Computed values

Calculations on SnNiHf4 (P4/mcc) with HSE06 yield a calculated E_gap of 0.00 eV.

With optPBE-vdW, we obtain for ordered Sn0.25Ge0.6875Si0.0625 (P3m1) a density of states within about 0.4 eV of the Fermi energy of 0.154 states/eV per atom.

With SOGGA, we obtain for a neutral molybdenum-on-tantalum antisite in Mo3Ta2 (I4/mmm) (cell size N_atoms = 25) a density of states within about 0.4 eV of the Fermi energy of 0.521 states/eV per atom.

Calculations on PdCo9B4P2 (Cmme) (intermediate pair configuration) with MACE-MPA-0 (machine-learned potential) yield a defect pairing energy (negative when pairing is favourable) of -0.293 eV.

With HSE06, we obtain for a bismuth atom occupying a tantalum lattice site in A15 AuTa3 (Pm-3n) (substitution level 1/24) a density of states within about 0.4 eV of the Fermi energy of 0.759 states/eV per atom.

Calculations on Ga2Al8P4Sb5As (C2) with r2SCAN yield an E_form of -0.39 eV/atom.

With r2SCAN, we obtain for a neutral Ta vacancy in TaW3Mo4 (Pmmm) (32-atom cell, from the pure elements) a formation energy of 4.60 eV.

With DD-r2SCANH, we obtain for SnCdNa2O4 (P2/m) a calculated largest energy gap near the Fermi level of 4.130 eV and a calculated energy separation between the highest filled and lowest empty states of 4.130 eV.

Calculations on BiGaTi3Zr3Sb (P-6) with PBEsol yield a density of states within about 0.4 eV of the Fermi energy of 0.602 states/eV per atom and a Zr3Ti3GaSb2–Zr3Ti3GaBi2 mixing energy (P-62m endmembers as reference) of 1.614 meV/atom.

With MS1, we obtain for a molybdenum atom occupying a tungsten lattice site (next to 12 V and 2 W) in W3V13 (Amm2) (substitution level 1/6) a density of states within about 0.4 eV of the Fermi energy of 1.399 states/eV per atom.

With r2SCAN, we obtain for Ta3IrRh2 (P4/mmm) a lattice parameter a of 2.862 Å, a unit-cell edge length c of 11.49 Å, a calculated density of 16.59 g/cm3, an average nearest-neighbour interatomic distance of 2.784 Å and a shortest interatomic distance of 2.777 Å.

Calculations on Th2Pd2In (P4/mbm) with r2SCAN+D3(BJ)-ATM+SOC (remark: doubtful: it includes the strain energy of another functional's geometry) yield an E_form of -0.86 eV/atom.

With r2SCAN+D3(BJ)+SOC, we obtain for a neutral hydrogen vacancy in PdHf2H2 (I4/mmm) (cell size N_atoms = 25) a density of states within about 0.4 eV of the Fermi energy of 0.595 states/eV per atom.

Calculations on Ni2PtCo (I-4m2) with r2SCAN yield a spin polarization ratio near the Fermi energy of -70.30 % and a largest on-site spin moment of 2.051 μB.

Calculations on a sheet of Bi2Sb4Se4Te5 (Cm) (2 layers) with HSE06+D3(BJ) (remark: doubtful) yield an EA of 4.45 eV.

With HSE06, we obtain for a zinc atom occupying a manganese lattice site in τ-manganese aluminum (P4/mmm) (substitution level 1/16) a density of states within about 0.4 eV of the Fermi energy of 0.366 states/eV per atom, a spin polarization ratio near the Fermi energy of -35.79 %, a net magnetic moment of the simulation cell (spin only) of 54.38 μB and a largest on-site spin moment of 4.021 μB.